DFT results

Calculations on tetradymite-type Sb<sub>2</sub>Te<sub>2</sub>Se (R-3m, no. 166) with rev-vdW-DF2 yield a formation energy per atom of -0.18 eV/atom.

Calculations on orthorhombic NiCu<sub>2</sub>ZnSb<sub>2</sub> (I2<sub>1</sub>2<sub>1</sub>2<sub>1</sub>, no. 24) with r2SCAN+rVV10 yield an average volume per atom of 16.9 Å³ per atom.

With r2SCAN, we obtain for the (100) face of cubic LuScCu<sub>4</sub> (F-43m, no. 216) (remark: on (100), C next to Lu and Sc, H to Cu, Lu and Sc) a r2SCAN dissociative adsorption energy of CH<sub>4</sub> (adjacent fragments) of -0.92 eV.

Calculations on the (100) face of triclinic ordered LiMg<sub>0.75</sub>Zn<sub>2.25</sub>InS<sub>5</sub> (P1, no. 1) with r2SCAN+rVV10 (remark: may be polar) yield a specific surface energy of 0.80 J m⁻².

With LDA, we obtain for Sc12V8C19 (R-3m) a bulk modulus B of 205 GPa.

With r2SCAN, we obtain for tetragonal RbBa<sub>4</sub>TaNb<sub>12</sub>O<sub>22</sub> (I4mm, no. 107) an average volume per atom of 13.7 Å³ per atom.

Calculations on orthorhombic indium(I) bromide (Cmcm, no. 63) with HSE06+D3 yield a formation energy per atom of -0.68 eV/atom. When it is measured, the formation enthalpy is -175.3 kJ/mol, or -0.9084 eV/atom (298.15 K).

With RPBE against the same mixture relaxed again, we obtain for CsBa11Th4Au24Zn8 (P6/mmm) (compare: mixture) an energy above the competing-phase mixture (RPBE) of 20 meV per atom.

Calculations on orthorhombic Ba<sub>4</sub>Ti<sub>6</sub>O<sub>13</sub>N (Fmm2, no. 42) (temperature: 1300, phases: crystal) with r2SCAN yield a mean atomic volume of the crystalline phase from first-principles MD at 1300 K of 13.49 Å³ per atom.

Calculations on trigonal La<sub>4</sub>O<sub>5</sub>Se (P-3m1, no. 164) with r2SCAN yield an average volume per atom of 18.5 Å³ per atom.

Calculations on HfNiH3 (R-3c) with r2SCAN yield an average volume per atom of 7.5 Å³ per atom.

With r2SCAN, we obtain for orthorhombic Ni<sub>5</sub>Te<sub>3</sub> (Pmmn, no. 59) a ρ of 8.60 g cm⁻³, an E<sub>hull</sub> (compound itself excluded from the hull) of 39 meV per atom, a crystal binding energy relative to isolated atoms of 3.87 eV/atom and a N(E<sub>F</sub>) of 0.71 per eV per atom.

Calculations on monoclinic Y<sub>2</sub>C<sub>2</sub>Te (C2/m, no. 12) with r2SCAN+rVV10 yield an elastic shear modulus of 43 GPa and a Young's modulus E of 109 GPa.

Calculations on tetragonal Mg<sub>2</sub>Zn<sub>5</sub>O<sub>7</sub> (I4/mmm, no. 139) with HSE06 yield an average volume per atom of 9.6 Å³ per atom.

With r2SCAN+U, we obtain for monoclinic CuNiP<sub>2</sub>O<sub>7</sub> (C2, no. 5) a bulk modulus B of 135 GPa.

Calculations on monoclinic K<sub>2</sub>Na<sub>2</sub>Bi<sub>2</sub>Si<sub>2</sub>O<sub>7</sub>(CO<sub>3</sub>)<sub>2</sub> (C2, no. 5) with r2SCAN+rVV10 yield an average volume per atom of 13.4 Å³ per atom.

With r2SCAN+rVV10, we obtain for Rb2SnTe5 (I4/mcm) an average volume per atom of 36.5 Å³ per atom.

Calculations on the (12-30) face of trigonal Tl<sub>6</sub>Si<sub>2</sub>O<sub>7</sub> (P-3, no. 147) with r2SCAN yield a specific surface energy of 0.21 J m⁻².

With r2SCAN+rVV10, we obtain for tetragonal Na<sub>4</sub>GeTe<sub>4</sub> (P-42<sub>1</sub>c, no. 114) a bulk modulus B of 20 GPa.

With HSE06, we obtain for SnGeTe2 (Pmc21) a calculated minimum direct band gap of 0.84 eV.

Calculations on Na2PdPtIn (P3m1) with r2SCAN+rVV10 yield a magnetic moment per atom of 0.00 Bohr magnetons per atom.

With r2SCAN, we obtain for RbPa2P3 (P-3m1) (remark: the magnetic order is undecided) a magnetic moment per atom of 0.04 Bohr magnetons per atom.

With r2SCAN, we obtain for Zr4N2H (C2/m) an elastic shear modulus of 112 GPa and a Young's modulus E of 277 GPa.

Calculations on rhombohedral Rb<sub>5</sub>Al<sub>13</sub>O<sub>22</sub> (R3, no. 146) with r2SCAN+rVV10 yield a ρ of 3.75 g cm⁻³, an E<sub>hull</sub> (compound itself excluded from the hull) of 53 meV per atom and a crystal binding energy relative to isolated atoms of 5.94 eV/atom.